Calculated properties

body-centered cubic Mo, -1% uniaxial strain along [110]; GGA-PBEsol; bulk resistivity at room temperature: 5 μΩ·cm; vs observed: unstrained Mo (Im-3m): resistivity 5.17 μΩ cm (273 K)
cubic InCa3N (Pm-3m, #221); r²SCAN (remark: doubtful: two programs disagree under PBEsol); bulk resistivity at room temperature: 27 μΩ·cm
Sr2MgCu (P4mm), on the lattice of Sr2MgAg; GGA-PBEsol; bulk resistivity at room temperature: 25 μΩ·cm
VTa2 (I4/mmm); r²SCAN; bulk resistivity at room temperature: 27 μΩ·cm
trigonal NbTa4TiC6 (P3m1, #156); GGA-PBEsol; bulk resistivity at room temperature: 19 μΩ·cm
hexagonal Al3Ag2La (P6/mmm, #191); GGA-PBEsol; bulk resistivity at room temperature: 18 μΩ·cm
hexagonal Al2Ag3Au3 (P-62m, #189); r²SCAN; bulk resistivity at room temperature: 11 μΩ·cm
rhombohedral Zn4AgAu2 (R-3m, #166), on the lattice of Au2CuZn4; GGA-PBEsol; bulk resistivity at room temperature: 7 μΩ·cm